Simulation summary

Calculations on MoGeSi (space group No. 129) with vdW-DF3-opt2 (remark: doubtful: it includes the strain energy of another functional's geometry) yield an E$_{form}$ of -0.3 eV per atom.
With N12-SX, we obtain for a (10$\bar{1}$0) slab of AlSiO$_{3}$ (~8 Å thick, indexed on the ordered crystal's axes) an ionization potential (IP) of 6.8 eV.
Calculations on Zn incorporated on the Ni sublattice in PtNiCu$_{2}$ (space group No. 139) (site fraction 1/8) with r²SCAN yield a substitutional energy of -1.1 eV.
With HLE16, we obtain for Li incorporated on the Al sublattice in 2H delafossite silver aluminium oxide (site fraction 1/8) a total spin magnetic moment of the cell of 2.001 μ_B and a maximum spin magnetic moment on a single atom of 0.283 μ_B.
With r2SCAN+rVV10+SOC, we obtain for the neutral Te vacancy (site 6 of 6) in CdHgZnTe$_{3}$ (space group No. 156) (36-atom host supercell, chemical potentials taken from the elemental phases) (remark: doubtful: it includes the strain energy of another functional's geometry) a defect formation energy of 2.6 eV.
With PET-OMat-S (machine-learned potential), we obtain for the (010) surface of La3Pt4Ge2 (space group C2/m) (6.5 Å film) a surface energy of 1.1 J m-2.
Calculations on TiNi2Si2 (space group I4/mmm) with HSE12 yield an elastic stiffness c33 of 319.0 GPa, an elastic stiffness c44 of 77.61 GPa and a ν$_{H}$ of 0.355.
With SCAN, we obtain for a neutral Ru-on-Al antisite in RuRhAlSi (space group F-43m) (32-atom cell) an electronic DOS in a window of about ±0.4 eV centered on the Fermi energy of 0.423 states/eV per atom.
Calculations on B incorporated on the N sublattice in Hf$_{3}$AlN (space group No. 63) (site fraction 1/6) with GGA-PBEsol yield a substitutional energy of 2.9 eV.
Calculations on the (100) surface of MgIrP (space group Pnma) (6.4 Å film) with HSE06 yield a calculated VBM–CBM gap of 0.0 eV.
With PBE0@PBE, we obtain for the (110) surface plane of Cs$_{2}$PtF$_{6}$ (caesium hexafluoroplatinate(IV)) (space group No. 225) (9.5 Å thick layer) an electron affinity (EA) of 3.1 eV.
Calculations on YbCuBi(10$\bar{1}$0) (space group No. 186) (15.9 Å thick layer) with r²SCAN yield a calculated VBM–CBM gap of 0.0 eV.
Calculations on Co incorporated on the Cu sublattice (4-fold site) in Mn$_{3}$Cu$_{3}$Se$_{8}$ (space group No. 166) (site fraction 1/6) with PBEsol+DMFT yield a maximum dynamically screened moment of a d shell in the paramagnetic state of 2.975 μ_B and a max. d-shell μ$_{inst}$ of 3.260 μ_B.
Calculations on Hg incorporated on the In sublattice in thortveitite-type indium pyrosilicate (site fraction 1/6) with WC yield a total spin magnetic moment of the cell of 0.999 μ_B and a maximum spin magnetic moment on a single atom of 0.162 μ_B.
Calculations on Y$_{3}$NiIn$_{5}$(10$\bar{1}$0) (space group No. 189) (12.8 Å thick layer) with HSE06 (remark: doubtful: it includes the strain energy of another functional's geometry) yield a surface energy of 1.0 J m-2.
With r2SCAN+rVV10, we obtain for Pb incorporated on the Ti sublattice in ilmenite-type nickel titanium trioxide (site fraction 1/8) (remark: not the ground state) a calculated largest eigenvalue gap in the neighborhood of the Fermi level of 1.927 eV and a calculated energy gap between occupied and unoccupied states of 1.927 eV.
With GGA-PBEsol, we obtain for LiCl$_{2}$ (space group No. 2) a V/N of 23 A^3/atom.
Calculations on Sc$_{3}$RuCoAl$_{2}$Ga$_{2}$ (space group No. 6) with r²SCAN yield an electronic DOS in a window of about ±0.4 eV centered on the Fermi energy of 0.519 states/eV per atom and a mixing energy relative to Sc$_{3}$RuCoGa$_{4}$ and Sc$_{3}$RuCoAl$_{4}$ in the P$\bar{6}$ structure of -28.16 meV atom⁻¹.
Calculations on In incorporated on the Mo sublattice (site 1 of 2) in beta′-molybdic anhydride (space group No. 14) (site fraction 1/8) with GGA-PBEsol yield a maximum spin magnetic moment on a single atom of 0.613 μ_B.
Calculations on the (001) surface of MnAl2Ge (space group Cmcm) (11.8 Å film) with r²SCAN yield an electronic DOS in a window of about ±0.2 eV centered on the Fermi energy of 0.240 states/eV per atom, a near-E$_{F}$ spin polarization of 50.53 % and a maximum spin magnetic moment on a single atom of 1.183 μ_B.
With r2SCAN+rVV10, we obtain for Ge$_{3}$Si(001) (space group No. 11) (H-terminated 13.0 Å slab) an ionization potential (IP) of 4.5 eV.
Calculations on the neutral W vacancy in TaW$_{2}$Mo$_{3}$ (space group No. 123) (24-atom host supercell, chemical potentials taken from the elemental phases) with rev-vdW-DF2 (remark: doubtful: it includes the strain energy of another functional's geometry) yield a defect formation energy of 4.1 eV.
Calculations on Pb$_{4}$SSe$_{3}$ (space group No. 12) with r²SCAN yield a separation of the closest pair of atoms of 3.011 Å.
With r2SCAN+D4, we obtain for the (001) surface plane of Al (aluminium) (space group No. 213) (8.7 Å thick layer) an electronic DOS in a window of about ±0.2 eV centered on the Fermi energy of 0.363 states/eV per atom.
With r²SCAN, we obtain for a neutral Na-on-Ca antisite defect in NaCaLuH$_{6}$ (space group No. 174) (54-atom host supercell, chemical potentials taken from the elemental phases) a defect formation energy of 3.9 eV.
With PET-MAD-S 1.6 (machine-learned potential), we obtain for MgPd$_{6}$Ag$_{5}$ (space group No. 65) a bulk modulus K of 115 GPa.
Calculations on Zn incorporated on the Ag sublattice (site 1 of 2) in Ag$_{2}$HgBr$_{2}$I$_{2}$ (space group No. 5) (site fraction 1/10) with r2SCAN+D3(BJ) yield a substitutional energy of 0.0 eV.
With HSE06, we obtain for Sr$_{2}$Pd$_{2}$Zn$_{3}$ (space group No. 12) an electronic DOS in a window of about ±0.2 eV centered on the Fermi energy of 0.364 states/eV per atom.
Calculations on Ta$_{5}$W$_{3}$(110) (space group No. 123) (4.6 Å thick layer) with GGA-PBEsol (remark: doubtful) yield an electronic DOS in a window of about ±0.2 eV centered on the Fermi energy of 1.042 states/eV per atom.
Calculations on MgTi2Mo (space group P4/mmm) with optPBE-vdW yield an E$_{form}$ of 0.0 eV per atom.
Calculations on the neutral Fe vacancy (site 3 of 6) in Fe$_{14}$CoSi (space group No. 65) (32-atom host supercell, chemical potentials taken from the elemental phases) with GGA-PBEsol yield a defect formation energy of 2.5 eV.
With GGA-PBEsol, we obtain for the neutral Se vacancy in a sheet of PdSeO$_{3}$ (palladium(II) selenite) (40-atom host supercell, chemical potentials taken from the elemental phases) a defect formation energy of 3.0 eV.